| Formula | Symmetry | System | Method | Remark | Result |
|---|---|---|---|---|---|
| 4H-carborundum | P6_3mc | substitutional Cl impurity at the C site (Cl_C), substitutional site 2b, coordination number 4 with Si ligands, mean bond length at the site 1.88 Å | HSE | - | free-to-bound emission linewidth at 300 K (hole capture in charge state +2) 0.45 eV |
| c-boron nitride | - | Mg interstitial (Mg_i) | HSE | a lower state may be missing; this method missed its lab check on levels | free-to-bound emission linewidth at 300 K (hole capture in charge state +1) 0.82 eV |